Calculated properties

Compound & Space group & Functional & Result \\
\hline
TlGeBr2Cl & Cm & HSE06 with spin-orbit coupling & fraction of the CBM spin texture along a single axis (HSE06) 90 %; CB-edge spin splitting Δ$_{c}$ from HSE06 24 meV; bandgap calculated using HSE06 with SOC 1.32 eV; fraction of the valence-band-edge spin texture along a single axis (HSE06) 52 %; valence-band-edge spin splitting calculated with HSE06 1 meV; HSE06 Rashba coefficient α$_{R}$ at the CBM 0.72 eV Å \\
Pb2CdWO6 & R3, rhombohedral & HSE06 with spin-orbit coupling & fraction of the CBM spin texture along a single axis (HSE06) 69 %; CB-edge spin splitting Δ$_{c}$ from HSE06 87 meV; bandgap calculated using HSE06 with SOC 3.53 eV; fraction of the valence-band-edge spin texture along a single axis (HSE06) 75 %; valence-band-edge spin splitting calculated with HSE06 20 meV; HSE06 Rashba coefficient α$_{R}$ at the CBM 0.69 eV Å \\
BaCaCdBiAs & Cmc2$_{1}$, no. 36 & HSE06 with spin-orbit coupling & fraction of the CBM spin texture along a single axis (HSE06) 96 %; CB-edge spin splitting Δ$_{c}$ from HSE06 39 meV; bandgap calculated using HSE06 with SOC 0.48 eV; fraction of the valence-band-edge spin texture along a single axis (HSE06) 83 %; valence-band-edge spin splitting calculated with HSE06 41 meV; HSE06 Rashba coefficient α$_{R}$ at the CBM 1.11 eV Å \\
rhombohedral BiAlO$_{3}$ & R3c, no. 161 & HSE06 with spin-orbit coupling & fraction of the CBM spin texture along a single axis (HSE06) 51 %; CB-edge spin splitting Δ$_{c}$ from HSE06 38 meV; HSE06 Rashba coefficient α$_{R}$ at the CBM 0.56 eV Å; HSE06 overall share of conduction-band-edge spins along a single axis 43 % \\
PbHgS2 & P3m1 & HSE06 with spin-orbit coupling & fraction of the CBM spin texture along a single axis (HSE06) 50 %; CB-edge spin splitting Δ$_{c}$ from HSE06 4 meV; bandgap calculated using HSE06 with SOC 1.16 eV; valence-band-edge spin splitting calculated with HSE06 58 meV; HSE06 Rashba coefficient α$_{R}$ at the CBM 0.34 eV Å; HSE06 overall share of conduction-band-edge spins along a single axis 50 % \\
BiInTeSe$_{2}$ & P3m1, no. 156 & HSE06 with spin-orbit coupling & fraction of the CBM spin texture along a single axis (HSE06) 60 %; CB-edge spin splitting Δ$_{c}$ from HSE06 43 meV; bandgap calculated using HSE06 with SOC 0.28 eV; fraction of the valence-band-edge spin texture along a single axis (HSE06) 50 %; valence-band-edge spin splitting calculated with HSE06 131 meV; HSE06 Rashba coefficient α$_{R}$ at the CBM 0.80 eV Å \\
PbHg2S3 & C2 & HSE06 with spin-orbit coupling & fraction of the CBM spin texture along a single axis (HSE06) 98 %; CB-edge spin splitting Δ$_{c}$ from HSE06 109 meV; bandgap calculated using HSE06 with SOC 1.89 eV; valence-band-edge spin splitting calculated with HSE06 17 meV; HSE06 Rashba coefficient α$_{R}$ at the CBM 1.04 eV Å; HSE06 overall share of conduction-band-edge spins along a single axis 74 % \\